DFT results

1. SrMgPdSi2 (I-4m2), Pt substituting for Pd, 1 in 5: SCAN+rVV10 density of states N(E) averaged over approximately EF ± 0.4 eV 0.328 states/eV per atom
2. thortveitite (Sc2Si2O7) (C2/m), Zn substituting for Si, 1 in 8: DFT (r2SCAN) total spin magnetic moment of the cell 2 μ_B, largest single-site spin moment (m_max) 0.758 μ_B
3. TiTa4Mo (P-1): DFT (r2SCAN) calculated E_gap 0.0 eV
4. MnAl3 (Fmmm): optB86b-vdW magnetic moment 0.4 Bohr magnetons per atom
5. Ca4Cd3Ag (Im-3m): DFT-PBEsol formation energy per atom -0.3 eV/atom
6. Y5Ru4Ga (P4/mmm), (110) facet, 9.6 Å thick: DFT (r2SCAN) surface formation energy 1.6 J m-2
7. K2P3 (Fddd), Sr substituting for K (8-fold site), 1 in 16: DFT (r2SCAN) substitution energy -0.1 eV
8. ZrAsS (Immm), (100) facet, 3.6 Å thick: DFT (r2SCAN) density of states N(E) averaged over approximately EF ± 0.2 eV 0.130 states/eV per atom